Calculated properties

At the DFT-r2SCAN level, TlCu3S2 in C2/m, No. 12 (remark: without LO-TO splitting) shows a highest phonon wavenumber at q = 0 (without LO–TO splitting) of 328 cm^-1.